Calculated properties

- Pd2Ag7 in P-31m, (10-10) surface, 17.0 Å film: LDA near-Fermi-level density of states (DOS, window half-width ≈ 0.2 eV) 0.316 states/eV per atom
- HgZn3S4 in P3m1: r2SCAN+rVV10 (remark: doubtful: it includes the strain energy of another functional's geometry) formation energy -0.8 eV atom⁻¹
- Ti₂WC₂ in No. 160: PBEsol near-Fermi-level density of states (DOS, window half-width ≈ 0.4 eV) 0.364 states/eV per atom, Hill-averaged shear modulus G_H 142.8 GPa, Hill-averaged Young's modulus 360.5 GPa, elastic modulus C11 453.0 GPa, elastic modulus C12 151.2 GPa, elastic modulus C13 148.0 GPa
- K₂CdPbO₄ in No. 10, neutral lead-on-cadmium antisite defect, 32-atom host supercell, chemical potentials taken from the elemental phases: r²SCAN energy of formation 0.9 eV
- ZrWCoSi₂(100) in No. 119, d_slab = 7.5 Å: HSE06 net magnetization 0.2 μ_B/atom
- Ru₃Ga₂Al, (010) film, ~13 Å slab cut parallel to {110} of the cubic parent structure, with In occupying the outermost Ga sites: HSE06 computed band gap 0.0 eV
- Nb₆NiCu in No. 139: SevenNet-l3i5 (machine-learned potential) (remark: doubtful: it relaxed to a cell whose proportions differ from the given one's by over 8%) B_0 180 GPa
- SrBi2ZrO6 in R3: PBEsol computed band gap 3.1 eV
- Ca₃Mg₄Sc in No. 123: HSE06 near-Fermi-level density of states (DOS, window half-width ≈ 0.4 eV) 0.690 states/eV per atom
- Hf₂Ta₂AlC₃ in No. 194, substitutional gallium on the aluminum site, dopant: Ga, 12.5%: r²SCAN cell length a 3.191 Å, c 24.38 Å, doped-site bond distance d_avg, averaged over the 12 nearest neighbours 3.018 Å, lattice volume change on a per-atom basis -0.051 %
- Sc2Co3Cu3Au in Cm: r²SCAN formation energy -0.3 eV atom⁻¹
- SrGeN2 in P21/c: r²SCAN computed band gap 3.2 eV
- Co₂Pt(100) in No. 12, d_slab = 7.7 Å: PBEsol mean nearest-neighbor separation 2.471 Å, film thickness (nucleus to nucleus) 6.296 Å, shortest nearest-neighbor distance 2.428 Å
- Nb₃V₃IrAu in No. 146: PET-OMat-S (machine-learned potential) formation energy -0.2 eV atom⁻¹
- Nb2MoRu9 in P4/mmm, neutral Mo vacancy, 48-atom cell, from the pure elements: r²SCAN energy of formation 3.4 eV
- CsZn₄P₂As in No. 123, neutral vacancy on the arsenic sublattice, 32-atom host supercell, chemical potentials taken from the elemental phases: PBEsol (remark: doubtful) energy of formation 1.6 eV
- Ti₂SnS₆ in No. 162: LDA formation energy -1.1 eV atom⁻¹
- La2W3O12 in C2/c, Pt substituting for W (4-fold site), 1 in 6: HSE06 cell length a 8.085 Å, lattice constant b 11.69 Å, c 11.24 Å, doped-site bond distance d_avg, averaged over the 4 nearest neighbours 1.862 Å, lattice volume change on a per-atom basis -3.306 %
- MnFe₄PdNi₄ in No. 99, substitutional platinum on the iron site (site 2 of 4), dopant: Pt, 25%: OFR2 (remark: doubtful) net spin magnetization integrated over the cell 14.99 Bohr magnetons
- Au₃Ag₅ in No. 119: EAM (force field) lowest zone-center optical phonon frequency (negative if imaginary) 66.91 cm⁻¹
- Y2Zn2Al in P4/mbm, (100) surface, 6.9 Å film: WC workfunction 2.2 eV
- La₂InBi₅ in No. 65, substitutional mercury on the indium site, site fraction 1/4: r²SCAN ΔE_sub 0.1 eV
- wurtzite InN(101̄0), d_slab = 12.3 Å: HSE06 computed band gap 0.9 eV; vs measured: bulk InN (wurtzite, P63mc): band gap = 0.69 eV (0 K)
- BaTi₄O₆ in No. 123: r2SCAN+D3(BJ)-ATM near-Fermi-level density of states (DOS, window half-width ≈ 0.4 eV) 0.428 states/eV per atom
- Cs₂Li₄AsSb in No. 25, neutral vacancy on the antimony sublattice, cell size N_atoms = 32: SOGGA (remark: doubtful: the moment doesn't fit the electron count, so bands are partly filled on this k-mesh) computed largest spacing between adjacent energy levels near the Fermi level 0.555 eV, computed HOMO-LUMO gap 0.000 eV
- Mg3CdSn2O8 in C2/m, neutral Sn vacancy, 28-atom cell: PBEsol net spin magnetization integrated over the cell 3.998 Bohr magnetons, maximum local spin moment 0.597 Bohr magnetons
- TiAgCu₄ in No. 216, neutral silver-on-copper antisite defect, 24-atom host supercell, chemical potentials taken from the elemental phases: MACE-MPA-0 (machine-learned potential) energy of formation 0.7 eV
- Nb₄Pd₉Pt₃ in No. 8: optB88-vdW computed band gap 0.0 eV
- Nb6Mo5Pt in Immm: PET-OMat-S (machine-learned potential) Hill-averaged shear modulus G_H 78.73 GPa, Hill-averaged Young's modulus 210.3 GPa, Poisson's ratio (Hill) 0.336, speed of sound (longitudinal, polycrystalline) 5.620 km s⁻¹, polycrystalline shear wave velocity 2.795 km s⁻¹, θ_D^el 363.7 K
- SrS2 in C2/c, (010) surface, 11.2 Å film: PBEsol specific surface energy 0.8 J m⁻²
- TiSi₅C₆ in No. 146, neutral vacancy on the carbon sublattice (site 1 of 4), 48-atom host supercell, chemical potentials taken from the elemental phases: r²SCAN energy of formation 2.8 eV
- Pt6Cu5Al in Cmmm, (010) surface, 5.9 Å film: r2SCAN+SOC near-Fermi-level density of states (DOS, window half-width ≈ 0.2 eV) 0.669 states/eV per atom